Simulation summary

Within DD-RSH-CAM, Si on the Mo site (SiMo) in 3R-MoS2 is found to have a distance from the Si atom to its nearest neighbour, S (charge 0) of 2.20 Å, a displacement of the Si atom from the lattice site (charge 0) of 0.47 Å, a distance from the Si atom to its nearest neighbour, S (charge -1) of 2.27 Å, a displacement of the Si atom from the lattice site (charge -1) of 0.03 Å, a distance from the Si atom to its nearest neighbour, S (charge -2) of 2.31 Å and a displacement of the Si atom from the lattice site (charge -2) of 0.00 Å.

A Si interstitial (Si_i) in tungstenite (S2W) (space group P63/mmc, No. 194) was studied in r²SCAN+rVV10 (remark: this charge state isn't settled), where its distance from the Si atom to its nearest neighbour, S (charge -2) equals 1.94 Å.